Formula; Symmetry; Case; Functional; Remark; Result
In2Ga5P7; Imm2; mercury at the gallium position (site 1 of 3), 10% Hg; r2SCAN meta-GGA; -; "cell length a 3.966 Å; b 27.97 Å; unit-cell edge length c 5.559 Å; mean distance between the dopant and its 4 nearest neighbours 2.509 Å; volume change per atom 1.410 %"
ordered W0.5Mo0.5Si2; C2/m; neutral missing silicon atom (next to 3 Mo, 5 Si and 2 W), 36-atom cell, from the pure elements; DFT (PBE); doubtful: it includes the strain energy of another functional's geometry; defect formation energy 2.54 eV
1T-titanium(IV) selenide; -; indium at the titanium position, 1 in 9; optB88-vdW; doubtful: it includes the strain energy of another functional's geometry; substitution energy 2.97 eV
delta-titanium(II) hydride; Fm-3m; (111) facet, 7.7 Å film; DFT (PBE); -; work function Φ 4.15 eV
TiAgAl2; P4/mmm; (110) facet, 6.1 Å film; PET-OMAD-S (machine-learned potential); -; surface energy per unit area 1.52 J m-2
Rh2Bi; Fm-3m; neutral rhodium self-interstitial, 24-atom cell, Rh-rich; r2SCAN meta-GGA; -; defect formation energy 0.11 eV
Na3AuO; Pm-3m; -; DFT (PBE); -; "Voigt–Reuss–Hill shear modulus 23.88 GPa; modulus of elasticity (Hill average) 58.90 GPa; second-order elastic constant C11 73.80 GPa; second-order elastic constant C12 18.37 GPa; second-order elastic constant C44 21.61 GPa; ω_max(Γ) of the simulation cell 371.6 1/cm"
FeCoSi4; R-3m; (11-20) surface, 7.6 Å film; DFT (PBEsol); doubtful; DOS near EF (about ±0.2 eV) 0.646 states/eV per atom